Simulation summary

We ran HISS + one-dimensional multiphonon theory with HSE06 coupling on a N antisite on the Ga site (N_{Ga}) in wurtzite GaN in P6_3mc (net spin 1 μB at charge -1 and 2 μB at charge -2) (remark: the spin is unsure; such values missed their lab check badly, and real capture can be far faster) and found that its σ_n(T = 300 K) for direct multiphonon capture of an electron at a defect of charge -1 is 4.8e-18 cm².
When a Te substitutional on O (Te_{O}) in monoclinic Ga2O3 (on the O site with 3 Ga neighbours at a mean 1.91 Å, net spin 1 μB at charge +3 and 0 μB at charge +2) is calculated with r²SCAN + one-dimensional multiphonon theory with HSE06 coupling (remark: one charge is never the lowest (negative U); the host also self-traps holes; the repulsion is overstated; such values missed their lab check badly, and real capture can be far faster), the direct multiphonon hole capture cross-section at 300 K, charge state +2 is 2.4e-24 cm².